Computed values

According to r2SCAN, Mo<sub>2</sub>AuSe<sub>4</sub> (Fd-3m) (remark: not the ground state) has an energy of formation of -0.30 eV per atom.

According to PET-OMAD-S (machine-learned potential), Ti<sub>3</sub>Zn (I4/mmm) has an energy of formation of -0.11 eV per atom.

According to LDA, ReTe<sub>2</sub> (Pa-3) (remark: doubtful: it includes the strain energy of another functional's geometry) has an energy of formation of 0.20 eV per atom.

At the HSE06 level, Ba<sub>4</sub>SbTe<sub>2</sub>I (Cmme) shows an energy of formation of -1.81 eV per atom.

At the rMS-RPBEl level, Rb2CoF4 (I4/mmm) (spins ferromagnetic) (remark: doubtful: it includes the strain energy of another functional's geometry) shows an energy of formation of -2.19 eV per atom.

At the r2SCAN level, Ti<sub>3</sub>NbC<sub>2</sub>N<sub>2</sub> (R-3m) shows an energy of formation of -1.44 eV per atom.

At the SCAN level, Sc<sub>3</sub>TiO (Pm-3m) (remark: not the ground state) shows an energy of formation of -1.27 eV per atom.

According to r2SCAN, L12 NbRu<sub>3</sub> (Pm-3m) has an energy of formation of -0.15 eV per atom.

At the MS2 level, Nb<sub>2</sub>TaW<sub>6</sub> (C2/m) (remark: doubtful: it includes the strain energy of another functional's geometry) shows an energy of formation of -0.05 eV per atom.

At the LDA level, PtSiCSn (Pmm2) (remark: doubtful: it includes the strain energy of another functional's geometry) shows an energy of formation of 0.19 eV per atom.

At the LDA level, Ca<sub>2</sub>CdO<sub>3</sub> (P-3m1) shows an energy of formation of -2.90 eV per atom.

According to r2SCAN+rVV10, Hf<sub>4</sub>CO (I4<sub>1</sub>md) has an energy of formation of -1.34 eV per atom.

At the PBEsol level, La3Cu (Imm2) shows an energy of formation of -0.01 eV per atom.

At the LDA level, CsLiTlBi (R3m) shows an energy of formation of -0.44 eV per atom.

At the r2SCAN level, V<sub>3</sub>Nb<sub>3</sub>Ge<sub>2</sub>Si (P-62m) (magnetic ordering: ferromagnetic) shows an energy of formation of -0.57 eV per atom.

According to HSE06, Fr<sub>2</sub>SnH<sub>6</sub> (P-3m1) has an energy of formation of 0.00 eV per atom.